Calculations on KTl3Np2Te6 (space group C2/m, #12) with r2SCAN+rVV10 yield a K 3p orbital occupancy per atom of 6.0, a mean energy of the filled potassium 3p states measured from the Fermi level of -13.94 eV, a Tl 6s orbital occupancy per atom of 1.8, a mean energy of the filled thallium 6s states measured from the Fermi level of -4.88 eV, a Tl 6p orbital occupancy per atom of 1.2 and a Np 6d orbital occupancy per atom of 2.2.

With r2SCAN, we obtain for CsLiZnS2 (space group I-4m2, #119) a Cs 5p orbital occupancy per atom of 6.0, a band center ε_5p − E_VBM of occupied Cs states of -7.77 eV, a Zn 3d orbital occupancy per atom of 10, a band center ε_3d − E_VBM of occupied Zn states of -5.84 eV, a S 3p orbital occupancy per atom of 5.3 and a band center ε_3p − E_VBM of occupied S states of -1.47 eV.

With r2SCAN, we obtain for KSnO2 (space group P-1, #2) a K 3p orbital occupancy per atom of 6.0, a band center ε_3p − E_VBM of occupied K states of -12.82 eV, a Sn 5s orbital occupancy per atom of 1.1, a band center ε_5s − E_VBM of occupied Sn states of -5.10 eV, a Sn 5p orbital occupancy per atom of 1.1 and a band center ε_5p − E_VBM of occupied Sn states of -2.92 eV.

Calculations on Hf2TiO6 (space group P42/mnm, #136) with r2SCAN yield a Hf 5d orbital occupancy per atom of 1.6, a band center ε_5d − E_VBM of occupied Hf states of -3.53 eV, a Ti 3d orbital occupancy per atom of 1.9, a band center ε_3d − E_VBM of occupied Ti states of -3.49 eV, an O 2p orbital occupancy per atom of 4.9 and a band center ε_2p − E_VBM of occupied O states of -2.53 eV.

With r2SCAN+rVV10, we obtain for C3H2N2O3 (space group P21/c, #14) a N 2p orbital occupancy per atom of 3.9 and a band center ε_2p − E_VBM of occupied N states of -5.74 eV.

With r2SCAN, we obtain for Cu6AuAl2 (space group P-1) a Cu 3d orbital occupancy per atom of 9.8, a mean energy of the filled copper 3d states measured from the Fermi level of -3.31 eV, an Au 5d orbital occupancy per atom of 9.6, a mean energy of the filled gold 5d states measured from the Fermi level of -5.83 eV, an Al 3p orbital occupancy per atom of 2.7 and a mean energy of the filled aluminum 3p states measured from the Fermi level of -4.27 eV.

Calculations on Ba3Ca3As4P2 (space group P-62m, #189) with r2SCAN+rVV10 yield a Ba 5p orbital occupancy per atom of 6.0, a band center ε_5p − E_VBM of occupied Ba states of -13.10 eV, an As 4s orbital occupancy per atom of 1.8, a band center ε_4s − E_VBM of occupied As states of -9.97 eV, an As 4p orbital occupancy per atom of 4.5 and a band center ε_4p − E_VBM of occupied As states of -1.95 eV.

Calculations on Rb5AuAs2 (space group P63/mmc, #194) with r2SCAN+rVV10 yield an As 4p orbital occupancy per atom of 4.6 and a band center ε_4p − E_VBM of occupied As states of -1.04 eV.

With r2SCAN+rVV10, we obtain for Sr2InGaN (space group P21/m, #11) a Ga 4p orbital occupancy per atom of 1.9, a mean energy of the filled gallium 4p states measured from the Fermi level of -2.67 eV, a N 2p orbital occupancy per atom of 4.6 and a mean energy of the filled nitrogen 2p states measured from the Fermi level of -2.60 eV.

Calculations on C14H12Cl2N2O (space group P-1, #2) with r2SCAN+rVV10 yield a N 2p orbital occupancy per atom of 3.2, a band center ε_2p − E_VBM of occupied N states of -4.47 eV, a Cl 3p orbital occupancy per atom of 5.1 and a band center ε_3p − E_VBM of occupied Cl states of -3.78 eV.

With r2SCAN, we obtain for SrCu2In5 (space group Immm, #71) a Cu 3d orbital occupancy per atom of 9.7, a mean energy of the filled copper 3d states measured from the Fermi level of -3.47 eV, an In 5s orbital occupancy per atom of 1.2, a mean energy of the filled indium 5s states measured from the Fermi level of -5.65 eV, an In 5p orbital occupancy per atom of 2.3 and a mean energy of the filled indium 5p states measured from the Fermi level of -3.33 eV.

With r2SCAN, we obtain for ordered Sr1.5Ca3.5Au2 (space group C2/m, #12) an Au 5d orbital occupancy per atom of 9.9 and a mean energy of the filled gold 5d states measured from the Fermi level of -4.72 eV.

With r2SCAN, we obtain for BaBe2(PO4)2 (space group P-3m1, #164) a Ba 5p orbital occupancy per atom of 5.9, a band center ε_5p − E_VBM of occupied Ba states of -10.54 eV, a P 3p orbital occupancy per atom of 1.1, a band center ε_3p − E_VBM of occupied P states of -5.25 eV, an O 2p orbital occupancy per atom of 5.1 and a band center ε_2p − E_VBM of occupied O states of -2.84 eV.

Calculations on CaMnCoAs2 (space group Cm) with r2SCAN yield a Mn 3d orbital occupancy per atom of 5.6, a mean energy of the filled manganese 3d states measured from the Fermi level of -3.21 eV, a Co 3d orbital occupancy per atom of 7.7, a mean energy of the filled cobalt 3d states measured from the Fermi level of -2.71 eV, an As 4s orbital occupancy per atom of 1.7 and a mean energy of the filled arsenic 4s states measured from the Fermi level of -11.44 eV.

Calculations on C4HClN2S2 (space group P21/c, #14) with r2SCAN+rVV10 yield a S 3p orbital occupancy per atom of 3.6, a band center ε_3p − E_VBM of occupied S states of -4.16 eV, a Cl 3p orbital occupancy per atom of 5.0 and a band center ε_3p − E_VBM of occupied Cl states of -4.18 eV.

Calculations on LaIr2GaSn (space group P4/nmm) with r2SCAN yield a Sn 5p orbital occupancy per atom of 2.7 and a mean energy of the filled tin 5p states measured from the Fermi level of -3.57 eV.